{"formula": "orthorhombic Sb2Se3", "sg": "Pnma", "case": "Pt on Sb's site, on the 4c site with 6 Se neighbours at a mean 2.95 Å", "xc": "DD-RSH-CAM", "remark": "a charge may not be stable", "highest thermodynamically stable charge state [e]": 3, "minimum stable charge q_min [e]": -3}
{"formula": "Cu(CH3) adsorbed on η2-CuAl(001) terminated by Al and Cu (axes b < c < a)", "xc": "optB88-vdW//rev-vdW-DF2", "remark": "the same calculation in rev-vdW-DF2 missed its lab check", "energy of formation from Cu(s), CH4(g) and H2(g) [eV]": 0.41}
{"formula": "clean Au(111) surface after uptake of 3.4 Cl atoms/nm²", "case": "removal of one surface atom as AuCl3(g), surface area of 0.87 nm² per cell", "xc": "RPBE//r2SCAN+rVV10", "remark": "not checked against measurements; an upper bound", "minimum removal energy over the sites sampled, any ligands coming from the surface [eV]": 1.89}
{"formula": "InSb (F-43m) with Ca on 3.12% of the In sites (4.5×10²⁰ cm⁻³)", "case": "periodic array of neutral dopants, at the undoped r2SCAN+rVV10 lattice, no spin-orbit coupling", "xc": "r²SCAN", "remark": "not checked against measurements", "v_doped/v_undoped (band velocity at the Fermi surface, supercell folding corrected)": 0.87, "retained spectral weight (unfolded band, Fermi surface) [%]": 90, "Ca-derived fraction of the band at the Fermi level EF [%]": 1.7, "host band weight on the substitution site before doping (at the Fermi surface) [%]": 0.7}
{"formula": "hydrogen interstitial (H_i) in the vicinity of the bixbyite In2O3(001)–amorphous Al2O3 interface", "case": "depth of 0.6 Å in amorphous Al2O3 from interface 2, 1 O neighbor(s) in charge state +1, 2 Al neighbor(s) in charge state -1", "xc": "HSE06", "remark": "one site in one model", "total spin magnetisation in charge state +1 [μ_B]": 0.00, "d(H–O), shortest bond of the H atom, q = +1 [angstrom]": 0.968, "intrinsic atomic orbital (IAO) partial charge of H in charge state +1 [e]": 0.40}
{"formula": "bare Ir(111)", "case": "band of the C-C stretch of CH3 bonded to C (one mode per cell) at the reacting site before the step Et* + H* → C2H6 (earlier: C2H6 dissociates at a bond to H), 1.0 nm² cell", "xc": "rev-vdW-DF2", "remark": "not checked against measurements", "IR intensity per cell with the field normal to the surface [km/mol]": 2.0}
{"formula": "β-Ga2O3", "sg": "C2/m", "case": "In on Ga's site next to Li on Ga's site, charge -1, spin 1/2, on the Ga site with 4 O at a mean 1.84 Å and the Ga site with 6 O at a mean 2.00 Å, about C1 symmetry, nucleus: In with 6 O at 2.06 to 2.21 Å, part of the defect, 2.17 Å from the atom with the most spin", "xc": "HSE06", "remark": "the isotropic part lacks core polarization", "¹¹⁵In hyperfine A-tensor eigenvalue with the smallest absolute value [MHz]": -96.9, "A(¹¹⁵In) principal value (second largest in magnitude) [MHz]": -98.5, "A(¹¹⁵In) principal value (largest in magnitude) [MHz]": -107}
{"formula": "hydroxylated anatase TiO2 (001) facet with 4.7 singly coordinated OH groups per nm²", "case": "Cl atom (bonded to Ti; accepting an H bond from O; one of 2 alike) of intact adsorbed TiCl4, adsorbed at a surface density of 0.78 × 10¹⁴ per cm²", "xc": "PBEsol ΔSCF on r2SCAN+rVV10 geometries", "remark": "not checked against measurements; the real surface's full reconstruction is left out; a bond of the surface opens", "chemical shift ΔEb of the chlorine 2p3/2 binding energy relative to chlorine bonded to titanium in TiCl4 vapour [eV]": -1.80}
{"formula": "[Zr(OH)2(H2O)6]²⁺ + C4H6O5 = [Zr(C4H4O5)(H2O)5]²⁺ + 3 H2O (aqueous)", "case": "ligand, in any protonation state: L-malate", "xc": "PBE0-D3(BJ)/SMD//B3LYP-D4 with 12 explicit outer waters", "remark": "not checked against measurements, and ωB97M-V/SMD's mean absolute error on binding constants is 2.5 log units", "common logarithm of the reaction equilibrium constant at 25 °C": 11.3}
{"formula": "a-InGaZnO (In:Ga:Zn = 1:4:1)", "case": "In atom (with a share of the trapped electrons; neighbours O at 2.16, 2.21 and 2.30 Å; nearest metal Ga at 2.99 Å; 3.71 Å from the defect) at interstitial H (charge -1; as a hydroxyl; nearest metals Ga at 2.4 Å, Ga at 2.7 Å, In at 2.8 Å, In at 3.0 Å and Ga at 3.1 Å)", "xc": "r2SCAN ΔSCF", "remark": "not checked against measurements; a learned potential made the glass; metals trap two of the electrons, and in HSE06 such forms are almost never as stable as charge +1; without the cell's charged background, about 0.2 eV higher per unit of positive charge", "ΔBE(In 3d) relative to the In mean in the defect-free film [eV]": -0.85}
{"formula": "Ru(CO)5* → Ru(CO)4* + CO* on Ru(0001)", "xc": "r2SCAN+rVV10//rev-vdW-DF2", "remark": "the same calculation in rev-vdW-DF2 missed its lab check; a ligand is bound by another atom than usual; it probably has a faster way to split", "forward activation barrier from the adsorbed reactant [eV]": 0.08}
{"formula": "Rh(CH3C(O)CHC(CH2)O)(C2H4)2(ads) → Rh(C2H4)2(ads) + CH3C(O)CHC(CH2)O(ads) on Rh(100)", "xc": "RPBE//rev-vdW-DF2", "remark": "the barrier may be too low, as DFT didn't follow the whole path; the saddle is mainly another motion than the bond's breaking", "forward activation barrier from the adsorbed reactant [eV]": 0.53}
{"formula": "dissociation of adsorbed AlH(CH3)2 into adsorbed AlH(CH3) and CH3 on the Al/Ni-terminated NiAl(110) surface already bearing 5.3 CH3 per nm²", "case": "in-plane cell area 0.94 nm²", "xc": "harmonic transition-state theory on RPBE//rev-vdW-DF2", "log10(kf/s⁻¹) at 200 °C": 6.0, "log10(kf/s⁻¹) at 300 °C": 7.2, "log10(kf/s⁻¹) at 400 °C": 8.0, "lg(k_rev/s⁻¹) at 300 °C, site-normalised, unit coverages": 9.8, "log10 of the reactive sticking coefficient at 300 °C, neglecting site blocking by the layer": -3.6}
{"formula": "amorphous Ta2O5 with 4.7 OH groups/nm²", "case": "surface O atom (bonded to H and Ta, and to Hf of the adsorbate; level with the adsorbate-free surface's top heavy atom) beside the adsorbed product of the step O-H* + O-Hf(NMe2)3* → (O)2Hf(NMe2)2* + HNMe2 (earlier: Hf(NMe2)4 binds at O-H and loses NMe2 as HNMe2), adsorbed at a surface density of 0.79 × 10¹⁴ per cm²", "xc": "r2SCAN on r2SCAN+rVV10 geometries", "remark": "one small patch, and a learned potential made the glass; the surface is metastable, as it has a lower form; the product may have lower forms", "Bader atomic charge q(O) in the electronic ground state [e]": -1.31, "final-state Bader charge of O, including the core-hole charge [e]": -0.80}
{"formula": "HZO", "sg": "Pc", "case": "Mg_Hf-Ta_Hf, polar orthorhombic phase, Hf and Zr in alternate (001) planes, charge -2, spin 1/2, about C1 symmetry, nucleus: O with 2 Zr at 2.11 to 2.18 Å, 1 Mg at 2.14 Å and 1 Ta at 2.19 Å, 2.19 Å from the atom with the most spin", "xc": "PBEsol on HSE06 geometries", "isotropic hyperfine parameter a for ¹⁷O [MHz]": 1.36, "anisotropic ¹⁷O hyperfine coupling constant b (A∥ = a + 2b) [MHz]": -3.57, "¹⁷O nuclear quadrupole coupling e²Qq/h [MHz]": 0.97, "∫(ρ↑ − ρ↓) dV over the atom's Voronoi cell [electrons]": 0.038}
{"formula": "clean W(110) surface", "case": "band of the antisymmetric deformation of CH3 bonded to Si and W (mixed with the umbrella of CH3 bonded to Si and W; the lower in wavenumber of 2 such; 2 modes per cell) at the reacting site after the step SiMe3(NMe2) → SiMe3* + NMe2*, in-plane cell area of 1.1 nm²", "xc": "rev-vdW-DF2", "remark": "such values missed their lab check in r2SCAN+rVV10; the product may have lower forms", "intensity-weighted band center in the harmonic approximation [1/cm]": 1273}
{"formula": "F-43m BAs containing 5.7×10²⁰ cm⁻³ of Ge_As defects (1.56% of As sites)", "case": "periodic dopants in the neutral charge state, lattice vectors of the r2SCAN-relaxed undoped host, spin-orbit effects omitted", "xc": "LAK on r2SCAN geometries", "remark": "the same calculation in HSE06 missed its lab check", "hole optical mass from rigid-band filling of the pure host to the same carrier concentration [mₑ]": 0.338, "unscreened ħω_p (undoped host, rigid bands, same hole concentration) [eV]": 1.53}
{"formula": "gallium(III) arsenide", "case": "Pd_Ga, most stable configuration of each charge state", "xc": "HSE06", "remark": "the spin is unsure", "(+/0) charge transition level above the VBM [eV]": 0.06, "pressure derivative of the (+1/0) level position above the valence-band maximum [meV/GPa]": 0, "shift per unit pressure of the (+1/0) trap depth measured from the conduction band edge, EC − ET [meV/GPa]": 117}
{"formula": "α-Al2O3(0001) (hydroxylated, bridging OH: 15.3 nm⁻²)", "case": "band of the symmetric Si-C stretch of CH3 bonded to Si (one mode per cell) at the reacting site before the step O-H* + O-SiMe2(NMe2)* → (O)2SiMe2* + HNMe2 (earlier: SiMe2(NMe2)2 binds at O-H and loses NMe2 as HNMe2), in-plane cell area of 1.4 nm²", "xc": "r2SCAN+rVV10", "remark": "not checked against measurements", "IR intensity per cell with the field normal to the surface [km/mol]": 0.1}
{"formula": "c-boron nitride", "case": "Mn_B, atoms exchanged with reservoirs of the pure elements", "xc": "rev-vdW-DF2 with HSE06 band edges", "remark": "not checked against measurements", "formation energy with the Fermi level at midgap [eV]": 6.67, "ground-state defect charge for EF − EV = Eg/2 [e]": 0.00}
{"formula": "gas-phase proton-transfer reaction InF3 + CH3OH → In(CH3O)F2 + HF", "xc": "ωB97X-D3(BJ)", "reaction entropy change ΔS at 298 K and a pressure of 1 bar [J/(mol K)]": -5.2}
{"formula": "atomic N adsorbed on fluorinated bixbyite Y2O3(111), with 9.3 F per nm²", "case": "adsorbate surface density 0.52 × 10¹⁸ m⁻²", "xc": "RPBE-D3//r2SCAN+rVV10", "remark": "not checked against measurements; one of several forms of this termination; a bond of the surface opens", "adsorption energy E_ads (negative = exothermic) [eV]": -1.61, "adsorption energy E_ads, with ½ E(N2) as the adsorbate reference [eV]": 3.45}
{"formula": "rhombohedral InGaZnO4 (R3m) with Re substituting for 11.1% of the Zn (1.4×10²¹ dopants per cm³)", "case": "crystal with Ga and Zn in separate layers, ordered array of neutral dopants, lattice fixed at undoped r2SCAN, site symmetry 1, no SOC", "xc": "HSE06 on r2SCAN geometries", "remark": "not checked against measurements; another form is close in energy, and other methods may prefer it", "shift ΔE of the lowest CBM-derived majority-spin level upon doping [eV]": -0.913, "spectral weight (lowest level of the split CB edge, majority spin) [%]": 26, "doping-induced conduction band edge shift ΔEc for the second split level from the bottom (majority spin) [eV]": 0.031, "majority-spin spectral weight of the second-lowest level of the split bottom of the conduction band [%]": 72}
{"formula": "a-InGaZnO (In:Ga:Zn = 5:1:6)", "case": "Zn atom (bonded to 4 O; 2.63 Å from the defect) at interstitial H (charge -1; as a hydroxyl; nearest metals Zn at 2.6 Å, In at 2.7 Å, Ga at 2.8 Å, Zn at 2.8 Å and In at 2.8 Å)", "xc": "LAK on r2SCAN geometries", "remark": "such values missed their lab check; a learned potential made the glass; it may ionize in a larger cell; metals trap two of the electrons, and in HSE06 such forms are almost never as stable as charge +1", "nuclear quadrupole coupling constant C_Q of ⁶⁷Zn [MHz]": 16.9}